DFT results

r2SCAN predicts that a Co-on-vanadium substitution (Co_V) in D022 VAl₃ (I4/mmm) (1-in-9 replacement) has a unit cell dimension a of 3.750 Å, a lattice parameter c of 8.165 Å, a ⟨d⟩ from the doped site to its 12 NNs of 2.710 Å and a ΔV_atom/V_atom of -0.629 %.
HSEsol predicts that a (100) slab of B3 Hf2 (Cmcm) (t_film = 3.4 Å) has a D(E) averaged from about 0.2 eV below to about 0.2 eV above E_F of 0.307 states/eV per atom.